DFT results

At the HSE06 level, BiSbTeSe2 (No. 160) shows an average in-plane hole effective mass (HSE06) of 0.13 mₑ.